La2Si2O7 in non-crystalline form, reaction Si-O + H2O → Si-OH + H-O of one molecule with one Si-O bond, at one 1.6 Å bond picked as typical, with the attacked Si bonded to 4 O, and the leaving O to 1 Si and 2 La at angles of 124° and 134° to the bond; r2SCAN on r2SCAN+rVV10 geometries (remark: barely checked against measurements; a learned potential made the glass; other bonds change too; probably about 0.2 eV too low, to judge by coupled cluster on molecules; the search is unsure in glasses with a metal; the highest of 3 saddles; includes the molecule's move from another atom, where it may react more easily; a higher saddle may lie on the way); energy barrier relative to the most stable pre-reaction complex at the bond 1.63 eV
clean Si(001)-(2×1) with one P atom in the nearest equivalent top-layer site not bonded to the reaction site, reaction Si2H6(g) → Si2H5* + H* (dissociative adsorption) at the two atoms of one dimer (bare Si and bare Si), 2.36 nm² cell; HSE06-D3(BJ)//r2SCAN+rVV10 (remark: r2SCAN+rVV10 missed its lab check on barriers); activation energy from the adsorbed state 0.26 eV; ETS − E(separated reactants) -0.58 eV; ΔE‡_rev 2.19 eV; energetic span of the reaction path (largest rise from any state to a later one) 0.26 eV
amorphous Al2O3 with 7.2 OH per nm², reaction O-H* + ZnEt2 → O-ZnEt* + C2H6 (ZnEt2 = diethylzinc), 1.11 nm² cell; ωB97M-V//r2SCAN+rVV10 (remark: r2SCAN+rVV10 missed its lab check on barriers; one patch of a glass that a learned potential made; the slab has a lower form); activation barrier from the adsorbed state 0.59 eV; energy of the transition state with respect to the separated reactants -0.57 eV
fluorinated monoclinic ZrO2(-111), with 18.0 F per nm², ligand transfer F* + SiHCl(CH3)2 → Cl* + SiHF(CH3)2, which hands Cl to a top Zr atom (originally bonded to 5 F and 3 O), 1.33 nm² cell; r2SCAN+rVV10 (remark: this method missed its lab check on barriers; a lower path may exist; the starting site has a lower form; the surface is metastable, as it has a lower form); activation energy from the adsorbed state 1.61 eV; ETS − E_separated reactants 0.95 eV; barrier for the reverse step, starting from the adsorbed products 0.55 eV
Si(001)-(2×1) with SB steps lacking rebonded edge atoms and H passivation away from the reaction site, reaction PH2* + H* → PH* + H2(g) (elimination from an adsorbed fragment; the group's H leaves with the other site's H, and its P atom bonds to that site) at two neighbouring atoms of a step's edge (Si-PH2 and Si-H), 4.73 nm² cell; rev-vdW-DF2//r2SCAN+rVV10 (remark: not checked against measurements); activation energy Ea 2.16 eV; ΔE‡_rev (adsorbed products) 1.19 eV
Al(111) with its terrace covered by 0.9 Br per nm², etch step *Al + *Br → AlBr(g) (the Al is an adatom, and takes Br from the terrace), 1.10 nm² cell; RPBE//r2SCAN+rVV10 (remark: not checked against measurements; the saddle may be that of another motion); activation energy from the initial state 0.02 eV; barrier for the reverse step, starting from the adsorbed products 0.20 eV; Ea,overall (largest rise from any state to a later one, incl. desorption) 0.76 eV
clean InP(110) surface, reaction H2O(g) → OH* + H* (dissociative adsorption; OH goes to the In atom and H to the P atom) at two top atoms that surface each other across a trough (bare In and bare P), 1.47 nm² cell; HSE06-D3(BJ)//r2SCAN+rVV10 (remark: r2SCAN+rVV10 missed its lab check on barriers); activation energy from the adsorbed state 0.98 eV; barrier height measured from the separated reactants 0.05 eV; barrier ΔE‡ to the back reaction 0.20 eV
amorphous Si3N4 with 4.3×10¹⁴ cm⁻² NH2 and 4.3×10¹⁴ cm⁻² NH, reaction NH2* + benzotriazole → C6H4N3* + NH3, 1.16 nm² cell; r2SCAN+rVV10 (remark: this method missed its lab check on barriers; its edge-sharing tetrahedra may be unusually reactive; one patch of a glass that a learned potential made; the saddle may be that of another motion; the slab has a lower form); activation barrier from the adsorbed state 1.17 eV; energy of the transition state with respect to the separated reactants 0.09 eV
Cl-covered Si0.75Ge0.25(001) 2×1 surface, epitaxially strained by −1.0% to match Si, reaction SiCl2(g) + Cl* → SiCl3* (insertion in a surface bond) at a surface Si atom, 2.36 nm² cell; ωB97M-V//r2SCAN+rVV10 with a CCSD(T) cluster correction (remark: not checked against measurements; one random arrangement of the alloy); activation energy from the adsorbed state 0.51 eV; ETS − E(separated reactants) 0.23 eV; ΔE‡_rev 1.86 eV; energetic span of the reaction path (largest rise from any state to a later one) 0.51 eV
amorphous InGaZnO4 surface bearing 6.9 OH groups per nm², reaction O-H* + O-SiCl3* → (O)2SiCl2* + HCl (later ligand exchange; following O-H* + SiCl4 → O-SiCl3* + HCl; the grafted Si is bonded to one O of the surface), 1.16 nm² cell; HSE06-D3(BJ)//r2SCAN+rVV10 (remark: r2SCAN+rVV10 missed its lab check on barriers; may be largely strain; one patch of a glass that a learned potential made); activation energy Ea 0.54 eV; ΔE‡_rev (adsorbed products) 0.83 eV
α-cristobalite SiO2(101) with 4.9 Q3 silanols per nm², etch step (*O)3SiF + CH2F2(g) → (*O)2SiF2 + *OCH2F (CH2F2 breaking the Si-O back bond), 1.63 nm² cell; HSE06-D3(BJ)//r2SCAN+rVV10 (remark: r2SCAN+rVV10 missed its lab check on barriers); activation energy from the adsorbed state 2.94 eV; ETS − E_separated reactants 2.59 eV; activation barrier in the reverse direction 2.22 eV
a-HfO2 with an OH site density of 6.7 sites/nm², reaction PH2(tBu) → PH(tBu)* + H* (PH2(tBu) = (tert-butyl)phosphine), 1.19 nm² cell; r2SCAN+rVV10 (remark: this method missed its lab check on barriers; from a constrained structure, not a true saddle; one patch of a glass that a learned potential made); activation barrier from the adsorbed state 1.95 eV; energy of the transition state with respect to the separated reactants 0.94 eV